Computed values

europium aluminium borate (EuAl3(BO3)4) in C2, (110) face, terminated by O over O, B and EuO, from the bulk band edges by HSE => electron affinity (EA) 5.0 eV
Ba3MgGeN4(001) surface in Pnna, terminated by 3 Ba over 2 N, from the bulk band edges by HSE => electron affinity (EA) 0.0 eV
thulium pentaphosphide (TmP5) in P2_1/m, (10-2) face, terminated by half a layer of P over TmP2, from the bulk band edges by HSE (remark: 4f levels left out) => electron affinity (EA) 4.8 eV
CsErSiS4 in P212121, (011) surface, ending in S (out of 3 S) over half a plane of Er, S, Si, 2 S (out of 3 S) and Cs, from the bulk band edges by HSE (remark: 4f levels left out) => electron affinity (EA) 2.5 eV
AsSe2(001) surface in C2, terminated by Se over Se and As, from the bulk band edges by HSE => electron affinity (EA) 3.7 eV
barium manganese niobate (Ba3MnNb2O9) in P-3m1, (10-11) face, terminated by half a layer of MnO2 over BaO, from the bulk band edges by r2SCAN+U => electron affinity (EA) 2.0 eV
barium tetrafluoroborate (Ba(BF4)2) in C2/m, (001) face, terminated by 2 F over B, from the bulk band edges by HSE => electron affinity (EA) 0.9 eV
SrMgSi in Pnma, (001) surface, ending in Sr over Si, from the bulk band edges by r²SCAN => electron affinity (EA) 1.9 eV
SrMg2Bi2(10-10) surface in P-3m1, terminated by half a layer of Sr over MgBi, from the bulk band edges by r2SCAN+rVV10 => electron affinity (EA) 2.0 eV
Ba3Se4I2(110) surface in C2/c, terminated by I over Se, from the bulk band edges by r2SCAN+rVV10 => electron affinity (EA) 3.6 eV
CuAu-ordered GaAs0.5P0.5(100) surface, terminated by GaAs over GaP, from the bulk band edges by HSE => electron affinity (EA) 3.6 eV
Sr3GaN3(10-11) surface in P6_3/m, terminated by Sr over N, from the bulk band edges by HSE => electron affinity (EA) 1.3 eV
gadolinium disilicate (Gd2Si2O7) in Pnma, (100) face, terminated by Si over 2 O, from the bulk band edges by r²SCAN => electron affinity (EA) 1.9 eV
ZrSeS2(101) surface in P2_1/m, terminated by S over ZrS, Se and S, from the bulk band edges by HSE => electron affinity (EA) 4.2 eV
α-germanium monotelluride(11-20) surface, terminated by GeTe over GeTe, from the bulk band edges by HSE => electron affinity (EA) 3.9 eV; vs measured: GeTe (R3m): electron affinity 4.2 eV (2e+20 carriers per cm³, from Al-Al2O3-GeTe junction, tunnelling)
Na2TiGeO5(101) surface in P4/nmm, terminated by half a layer of Na over 2 O, from the bulk band edges by HSE => electron affinity (EA) 1.3 eV
niobium(IV) oxide (NbO2) in I4_1/a, (101) face, terminated by 2 O over 2 O and Nb, from the bulk band edges by HSE => electron affinity (EA) 3.7 eV
BaZn2O3(001) surface in Immm, terminated by Zn over O, from the bulk band edges by r²SCAN => electron affinity (EA) 2.7 eV
SrCu2(BO3)2 in I-42m, (103) surface, ending in SrCu2(BO3)2 over O, from the bulk band edges by r²SCAN => electron affinity (EA) 3.1 eV
Ga2CrVO6(11-20) surface in R3, terminated by O over 2 O, from the bulk band edges by HSE => electron affinity (EA) 3.7 eV
C20H26MnN4O12S2(1-10) surface in P-1, terminated by H2O (out of CH2O) over 2 O (out of HO2), 2 H, H, 2 H (out of CH2), H (out of H2N), C3O (out of C4O), CS, MnC2H3N2O4 (out of MnC2H4N2O4) and CS, from the bulk band edges by r2SCAN+rVV10 => electron affinity (EA) 4.2 eV
double perovskite Sr2InIrO6(010) surface, terminated by O over O, from the bulk band edges by r²SCAN => electron affinity (EA) 4.8 eV
alpha-RuP4 in P21/c, (001) surface, ending in 2 P over P, from the bulk band edges by HSE => electron affinity (EA) 4.4 eV
α-germanium(IV) nitride(10-10) surface, terminated by 2 Ge over N, from the bulk band edges by HSE => electron affinity (EA) 3.3 eV